DFT results

Crystal, Space group, Case, Theory, Remark, Surface formation energy [J m⁻²]
CaLa2Zn, Immm, "(010) surface, 10.8 Å film", r²SCAN, -, 0.64
BaPdP, "P63/mmc, #194", "(11-20) facet, thickness t = 6.2 Å", HISS+SOC, doubtful: it includes the strain energy of another functional's geometry, 0.84
YGa3Al2, P-3m1, "(11-20) surface, 4.5 Å film", r²SCAN, -, 0.95
Au3Sn2Ge2, C2/m, "(001) surface, 12.5 Å film", AM05, doubtful: it includes the strain energy of another functional's geometry, 0.77